orthorhombic Li2GeTe3 (Cmc2_1); AMSET without the carriers' screening of phonons (r²SCAN's bands fitted to HSE06's, with spin-orbit coupling); share of polar phonons in the pure crystal's scattering of electrons at 600 K 88 %; ratio of the best axis's peak power factor with electrons at 600 K by AMSET to the worst axis's at that doping 2.0; peak power factor with electrons at 600 K by AMSET along the best axis 10.3 μW/(cm K²); conductivity with 10¹⁹ electrons per cm³ at 600 K by AMSET 18 S/cm; mobility with 10¹⁹ electrons per cm³ at 600 K by AMSET 11 cm²/(V s)
Ag2CdSiSe3S (Pc); HSE06; calculated band gap 1.92 eV